Calculated properties

Task: estimate the DFT (LDA) result for monoclinic Y2ScGaN4 in C2 (remark: doubtful: it includes the strain energy of another functional's geometry).
Answer: ΔE vs. Pmm2 order 24.20 meV per atom

Q: What does hybrid DFT (HSE06) give for monoclinic Mg2HgZnSeTe3 in Pm?
A: The ΔE vs. Pmm2 order is -19.96 meV per atom.

Q: What does PET-OMat-S+D3(BJ) (machine-learned potential) give for orthorhombic InAl3As4 in Fmm2?
A: The ΔE vs. Pmm2 order is -4.091 meV per atom.

Q: What does SevenNet-0 (machine-learned potential) give for monoclinic Co6NiPd in Pm (Pm-ordered, unlike-pair fraction 56%)?
A: The ΔE vs. Pmm2 order is -4.488 meV per atom.

Task: estimate the DFT (r2SCAN) result for In4AsSb3 in Pc.
Answer: ΔE vs. Pmm2 order 0.025 meV per atom

Task: estimate the hybrid DFT (HSE06) result for orthorhombic Al2In2NPAs2 in Amm2 (remark: doubtful: it includes the strain energy of another functional's geometry).
Answer: ΔE vs. Pmm2 order -21.33 meV per atom

Task: estimate the PBE0 result for tetragonal PbSnTe2 in P4/mmm (remark: doubtful: it includes the strain energy of another functional's geometry).
Answer: ΔE vs. Pmm2 order 2.954 meV per atom

Q: What does hybrid DFT (HSE06) give for Zn6SSe2Te3 in Amm2?
A: The ΔE vs. Pmm2 order is 0.513 meV per atom.